Calculated properties

Q: What does r2SCAN meta-GGA give for an O vacancy near the interface of amorphous Al2O3 on amorphous SiO2 (2.6 Å into the amorphous Al2O3 from interface 1, at a site bonded to 3 Al) (remark: one site in one model; a nearby site is lower; a lower state of another sort isn't counted; not converged with the cell's size; a lower structure may be missing; the same calculation in HSE06 missed its lab check)?
A: The (+2/+1) charge transition level above the VBM of amorphous Al2O3 is 1.91 eV.